aqueous W–N bond cleavage by H2O in WO2(OH)-NHWO2OH (oxidized W nitride surface cluster), 3 further explicit waters, in pure water, hydrolysis; r2SCAN-D4/SMD//B3LYP-D4 (remark: this method missed its lab check; the change with temperature is unreliable; the metal has fewer neighbors than in many solids, so may react far more easily than its film; the metal may hold too few waters; ωB97M-V's barriers on metals are below measured ones; forms with a further bridge, which can be much lower, were left out); log₁₀(k_TST/s⁻¹) per bond (pure H₂O, 80 °C): 9.4; log₁₀(k_TST/s⁻¹) per bond (pure H₂O, 160 °C): 10.1
aqueous-phase Si–O bond cleavage by H2O, aided by NH3, in the SiO_xN_y model cluster Si(NH2)3-OSiH3, 3 further explicit waters, etchant at 1 mol/L, associative path; r2SCAN-D4/SMD//B3LYP-D4 (remark: this method missed its lab check; the change with temperature is unreliable; probably overstates the barrier, as another protonated group would leave first); log10 of the reaction rate per bond in 1/s from the Eyring equation at 80 °C with 1 M etchant: 1.8
F⁻ attack on a TaO(OH)2-OTaO(OH)2 cluster representing Ta2O5 with Ta–O bond rupture in aqueous medium, 3 further explicit waters, etchant at 1 mol/L, a path on which the metal first binds the new group; ωB97M-V/SMD//B3LYP-D4 (remark: this method missed its lab check; the metal has fewer neighbors than in many solids, so may react far more easily than its film; the metal may hold too few waters; ωB97M-V's barriers on metals are below measured ones; forms with a further bridge, which can be much lower, were left out); log10 of the reaction rate per bond in 1/s from the Eyring equation at 25 °C with 1 M etchant: 2.0
oxidation of the Ge–Si bond in the SiGe cluster model GeH(OH)2-SiH3 by H2O2 in aqueous solution, 3 further explicit waters, etchant at 1 mol/L, multistep oxidation; r2SCAN-D4/SMD//B3LYP-D4 (remark: this method missed its lab check; ωB97M-V's barriers for Ge and SiGe are far above those from measured etch rates); log10 of the reaction rate per bond in 1/s from the Eyring equation at 25 °C with 1 M etchant: 1.4